Calculated properties

Within rev-vdW-DF2, SiHCl₂(a) → SiHCl(a) + Cl(a) on the Rh(211) facet (remark: not checked against measurements) is found to have a surface reaction energy ΔE, each adsorbate in its own cell of -0.93 eV.
the gas-phase reaction TaF4(NEtMe) → TaF4 + NEtMe was studied in ωB97M-V//PBE0-D3(BJ) (remark: not checked against measurements), where its ΔH_diss(298 K) of the bond equals 351.6 kJ/mol, its Gibbs free energy of reaction at 298 K and 1 bar equals 296 kJ/mol, its Gibbs free energy of reaction at 500 K and 1 bar equals 257 kJ/mol and its Gibbs free energy of reaction at 700 K and 1 bar equals 219 kJ/mol.
Within rev-vdW-DF2 with HSE06 band edges, C on Sc's site in ScAl7N8 (space group Cm) (an ordered alloy, with the pure elements as reservoirs) (remark: not checked against measurements) is found to have a formation energy with the Fermi level at midgap of 5.55 eV and a favoured charge state with the Fermi energy at the middle of the band gap of 1 e.
the gas-phase dissociation Se(NH2)(OiPr)⁻ → Se(OiPr)⁻ + NH2 was studied in ωB97M-V//ωB97X-D3(BJ) (remark: not checked against measurements), where its dissociation energy at 0 K equals 1.04 eV.
An O atom (neighbours Ga at 1.85 Å (which has 4 O), Ga at 1.86 Å (4 O), In at 2.13 Å (4 O); 2.95 Å from the defect) at an O vacancy (charge 0; the missing O was bonded to 3 In and 1 Ga; nearest metals In at 1.5 Å, In at 2.1 Å, Ga at 2.5 Å, In at 2.8 Å and Ga at 3.5 Å) in InGaZnO₄ in the amorphous phase (1 eV broadening, energies calibrated against the measured ZnO peak) was studied in r²SCAN with a full core hole (remark: such values missed their lab check; a learned potential made the glass), where its leading-edge position of the O K-edge XAS at σ_abs = 0.25 Mb equals 532.35 eV, its O K-edge XAS intensity-weighted average energy (IWAE, 528–548 eV) equals 538.80 eV, its E_peak (O K-edge XAS, peak 1 of 4) equals 534.4 eV, its photon energy of O K-edge absorption peak 2 of 4 equals 537.3 eV, its O K-edge photoabsorption peak location (no. 3 of 4) equals 542.3 eV and its O K-edge XAS peak position (4th of 4 peaks) equals 546.1 eV.
Within rev-vdW-DF2 on r²SCAN+rVV10 geometries, K adatom on free-standing 1L 1H-MoS₂ with one V_Mo point defect (remark: the same calculation in r2SCAN+rVV10 missed its lab check) is found to have an E_sheet + E_free atom − E_sheet+atom at the most stable site of 3.20 eV, a transition-state energy relative to the isolated atom, for passage through the sheet of -0.58 eV, an energy at the most stable site relative to an adatom on the pristine sheet of -1.58 eV and a transition-state energy for passing through the sheet, relative to an adatom on the pristine sheet of 1.04 eV.
The reaction RuCpEt(CO)2 → Ru(C5H5)Et(CO)* + CO (RuCpEt(CO)2 = dicarbonyl(cyclopentadienyl)(ethyl)ruthenium) at a full inhibitor layer of acetic acid (bound by AcOH + NH2* → C2H3O2* + NH3; 4.3 per nm²), less one molecule per cell, on amorphous Si3N4 with 4.3 NH2 and 4.3 NH per nm² (1.16 nm² cell) was studied in ωB97M-V//r²SCAN+rVV10 (remark: not checked against measurements; an unconfirmed saddle; its edge-sharing tetrahedra may be unusually reactive; one patch of a glass that a learned potential made; the slab has a lower form), where its transition-state energy relative to the separated reactants equals 1.15 eV, its activation barrier from the adsorbed state equals 2.09 eV and its transition-state energy difference between the inhibited and uninhibited surfaces (inhibited − uninhibited, each at its best site) equals -0.01 eV.
An O atom (bonded to 2 Ga and 2 Zn; 2.77 Å from the defect) at an O vacancy (charge 0; the missing O was bonded to 1 In and 2 Ga; nearest metals Ga at 1.6 Å, Ga at 1.6 Å, In at 2.7 Å, Ga at 3.2 Å and Zn at 3.3 Å) in amorphous multicomponent oxide with In, Ga and Zn cations in a mole ratio of 2:1:2 was studied in LAK on r²SCAN geometries (remark: such values missed their lab check; a learned potential made the glass), where its ¹⁷O quadrupole coupling C_Q (eQV_zz/h) equals -3.03 MHz.
a freestanding (112)-oriented tetragonal Hf₀.₅Zr₀.₅O₂ (P42/nmc) thin film with a thickness of 8 cation layers (alternating Hf/Zr planes, coverage of 1 O_ads (peroxo) per 37 Å² per side, indexed to a 3.6 × 3.6 × 5.2 Å cell) was studied in one-shot HSE06 on r²SCAN+rVV10 orbitals and geometries (remark: not checked against measurements), where its E_surf (mean of both faces, relative to the crystal and free O2 at 0 K) equals 1.43 J/m^2, its excess energy over the bulk monoclinic (P21/c) polymorph and free O₂ molecules at 0 K equals 535.1 meV per cation and its relative energy of the parent bulk polymorph, referenced to bulk monoclinic P21/c equals 125.9 meV per cation.
An O atom (bonded to 1 In and 3 Ga at 1.86 to 2.16 Å) in amorphous In-Ga mixed oxide with a molar In-to-Ga ratio of 1:2 (pristine structure from quench run 1) was studied in r²SCAN with semicore states (remark: such values missed their lab check; a learned potential made the glass), where its ¹⁷O quadrupole coupling C_Q (eQV_zz/h) equals 2.64 MHz.
An interstitial nitrogen atom (Nᵢ) in zirconium dioxide (space group No. 29) was studied in r²SCAN with HSE06 band edges (remark: a lower state may be missing; the host's gap may be too narrow), where its (1−/3−) defect level above the top of the valence band equals 3.45 eV and its (1−/3−) defect level below the bottom of the conduction band equals 2.05 eV.
Within RPBE//r²SCAN+rVV10, the etch step (*Ge)2(*GeH)SiF + HF(g) + H2O(g) → (*Ge)(*GeH)SiF2 + *GeH + H2O(g) (HF breaking the Si-Ge back bond, with H2O as the proton's relay; Ge in place of three of the site's Si neighbours) on Si(100)-(2×1), with one H on each dimer atom (1.18 nm² cell) (remark: r2SCAN+rVV10 missed its lab check on barriers; a higher saddle may lie on the way; the saddle covers only a later part of the step; the saddle covers only part of the step) is found to have a barrier for the reverse step, starting from the adsorbed products of 1.24 eV.
Within RPBE//rev-vdW-DF2, C₂H₅ adsorbed on Al/Sc-terminated Al₃Sc(111) (1.16 nm² of surface per periodic cell) (remark: not checked against measurements) is found to have an average formation energy per adsorbate at a coverage of 0.9 nm⁻², relative to gas-phase CH₄ and H₂ of 1.70 eV, an average formation energy per adsorbate at a coverage of 1.7 nm⁻², relative to gas-phase CH₄ and H₂ of 1.70 eV, an average formation energy per adsorbate at a coverage of 3.4 nm⁻², relative to gas-phase CH₄ and H₂ of 1.73 eV, an average formation energy per adsorbate at a coverage of 5.2 nm⁻², relative to gas-phase CH₄ and H₂ of 1.93 eV, an average formation energy per adsorbate at a coverage of 6.0 nm⁻², relative to gas-phase CH₄ and H₂ of 2.07 eV and an average formation energy per adsorbate at a coverage of 6.9 nm⁻², relative to gas-phase CH₄ and H₂ of 2.20 eV.
Within HSE06 on r²SCAN geometries, an In atom (bonded to 6 O; 3.59 Å from the defect) at an O vacancy holding two H (charge 0; as two H on metals; the missing O was bonded to 1 In and 2 Ga; nearest metals Ga at 1.8 Å, In at 2.2 Å, Ga at 2.5 Å, Ga at 2.9 Å and Ga at 3.5 Å) in amorphous In-Ga mixed oxide with a molar In-to-Ga ratio of 3:1 (remark: such values missed their lab check, which had only other elements; a learned potential made the glass) is found to have a QCC C_Q for In-115 of 237 MHz.
A substitutional iron impurity at the indium site (FeIn) in cubic indium(III) oxide (charge 0, spin 5/2, on the In site with 6 O at a mean 2.19 Å, about C2 symmetry, nucleus: In with 6 O at 2.17 to 2.21 Å, 3.8 Å from the atom with the most spin, mean of 2 alike) was studied in HSE, where its NQCC of ¹¹⁵In equals 149 MHz, its EFG asymmetry parameter η equals 0.28, its Voronoi atomic spin population ρ equals 0.002 electrons, its net s-electron spin within the atom's projector augmented-wave sphere equals 0.001 electrons, its PAW-sphere p spin population of the atom equals 0.001 electrons and its d-orbital spin population in the atom's PAW sphere equals 0.001 electrons.
Within PBE0-D3(BJ)//ωB97X-D3(BJ), the electron-impact fragmentation of SnS₂ gas into the cation SnS⁺ and the atomic anion S⁻ (remark: not checked against measurements) is found to have an Eth (thermochemical, 0 K) of 9.47 eV.
Within ωB97M-V/C-PCM//B3LYP-D4, the Si–N bond-breaking reaction of Si(NH₂)₃-NH₂ (a cluster representing silicon nitride) with HF and H₃PO₄ in water (associative reaction path, 1 M etchant as a preformed complex, 3 added explicit waters) (remark: this method missed its lab check; in ωB97M-V/SMD it lies below a neighboring minimum, so is no barrier from that side) is found to have a free energy of the hydrogen-transfer transition state TS2 with respect to the isolated reactants at 25 °C of -69.5 kJ/mol.
the dissociation of adsorbed Ni(CO)₄ into adsorbed Ni(CO)₃ and CO on the Si-terminated NiSi₂(111) surface was studied in rev-vdW-DF2 (remark: this method missed its lab check), where its reaction barrier measured from the adsorbed reactant equals 0.44 eV and its transition-state level on the energy profile, with the gas-phase reactant as zero equals 0.07 eV.
An S atom (bonded to C, and to Si and Ni of the surface) of intact adsorbed COS on pristine NiSi(010) in the Pnma setting with b as the smallest lattice parameter (0.89 nm⁻² coverage) was studied in PBEsol ΔSCF on r²SCAN+rVV10 geometries (remark: its lab check passed, but had no case like this; the thin slab distorts; the surface is metastable, as it has a lower form), where its binding energy Eb of the sulfur 2p3/2 level with respect to the Fermi energy after calibration to one experimental line equals 162.42 eV.
Within scalar-relativistic Hartree-Fock, an isolated pair of neutral Se and Bi atoms (lowest electronic state found, relative to the separate atoms) (remark: not checked against measurements; lacks spin-orbit coupling, which matters here) is found to have an interaction energy at a separation of 1.1 Å of 163.8 eV, an interaction energy at a separation of 1.2 Å of 107.9 eV, an interaction energy at a separation of 1.3 Å of 72.07 eV, an interaction energy at a separation of 1.4 Å of 48.37 eV, an interaction energy at a separation of 1.5 Å of 32.28 eV and an interaction energy at a separation of 1.6 Å of 21.22 eV.
the gas-phase dissociation AuMe(PH3) → AuMe + PH3 was studied in CCSD(T)//ωB97X-D3(BJ) (remark: not checked against measurements), where its bond dissociation energy at 0 K equals 1.41 eV.
the gas-phase electron–Ta(O)H₂ collision process yielding the TaH₂⁺ fragment ion, a neutral O atom and 2 free electrons was studied in B2GP-PLYP-D3(BJ)//ωB97X-D3(BJ) (remark: not checked against measurements), where its Eth (thermochemical, 0 K) equals 16.02 eV.
the aqueous oxidation of the Si-C bond of Si(OH)3-CH2SiH3 (a cluster model of SiC or SiCO) by peracetic acid (3 additional explicit water molecules, 1 M etchant, stepwise oxidation, alternative to the lowest pathway found) was studied in PBE0-D3(BJ)/SMD//B3LYP-D4 (remark: this method missed its lab check), where its effective activation Gibbs energy at 25 °C (maximum rise above the lowest preceding minimum, reactants included) equals 136.3 kJ/mol.
a free-standing α-Al₂O₃(112̄0) slab (corundum, R3̄c) with 4 cation layers (indexed with a = 4.8 Å, b = 4.8 Å, c = 13.0 Å, no adsorbates) was studied in r²SCAN on r²SCAN+rVV10 geometries (remark: not checked against measurements), where its E_surf (mean of both faces) equals 2.29 J/m^2, its energy relative to the bulk α (corundum, R-3c) phase equals 634.0 meV per cation and its vacuum-level difference ΔE_vac between the two sides (absolute value) equals 0.00 eV.